Computed values

SnSSe (P3m1), isolated sheet, 1 layer | HSE03 | theoretical smallest direct gap 1.956 eV
MoNbTa$_2$Ti$_4$C$_8$ (Pm) | WC | density of states within about 0.4 eV of the Fermi level 0.329 states/eV per atom
MnCoFe$_2$(110) slab (P4/mmm), 5.9 Å film | GGA-PBEsol | density of states at the Fermi level 1.218 states/eV per atom | spin polarisation near the Fermi level 15.55 % | largest spin moment on one atom 2.904 μB
Ti$_2$CN (R$\bar{3}$m), nitrogen-site boron, 1 in 7 | r²SCAN | density of states within about 0.4 eV of the Fermi level 0.271 states/eV per atom
L12 PdFe$_3$, neutral interstitial nitrogen, 32-atom cell, Pd-rich | GGA-PBE | formation energy -0.65 eV
InS (P63/mmc), sheet, 3 layers | PBE+D3(BJ) | cleavage energy 0.29 J/m2
PbZrS2F2 (P4mm), sheet, 2 layers | MACE-MPA-0+D3(BJ) (machine-learned potential) | cleavage energy 1.12 J/m2
WSiC$_2$(11$\bar{2}$0) slab (P3m1), 7.7 Å film | r2SCAN+rVV10 | ionization energy 4.87 eV
perovskite potassium trifluoromagnesate (Pm$\bar{3}$m), neutral potassium vacancy defect, 35-atom cell, from the pure elements | GGA-PBE (remark: doubtful: it includes the strain energy of another functional's geometry) | formation energy 6.30 eV
CdZnBe$_2$O$_4$ (Pm), neutral oxygen vacancy defect (site 4 of 4), 32-atom cell | GGA-PBEsol | mean outward shift of the defect site's first shell of neighbours 0.321 Å | largest shift of a host atom 0.552 Å
GeSiO4 (Pc), neutral Ge-on-Si antisite, 24-atom cell | HSE06@PBE | theoretical widest gap near the Fermi level 6.303 eV | theoretical gap between filled and empty levels 6.303 eV
W$_2$CSi (P$\bar{6}$m2) | r²SCAN | lowest optical phonon at the zone centre (negative if imaginary) 145.4 cm⁻¹
Hf2Ta3C5 (C2/m) | optB86b-vdW | density of states within about 0.4 eV of the Fermi level 0.272 states/eV per atom
Ge5C (P3m1), neutral C vacancy, 24-atom cell, C-rich | DFT-LDA (remark: doubtful: it includes the strain energy of another functional's geometry) | formation energy -2.12 eV
SnSi2O6 (C2) | HSE06@PBE | theoretical band gap 5.06 eV
Co (Fm-3m), (110) surface, 8.6 Å film | SevenNet-0 (machine-learned potential) | surface energy 2.25 J/m2; vs experimental value: Co (Fm-3m): mean surface energy 2.282 J/m² (high temperature, near melting point)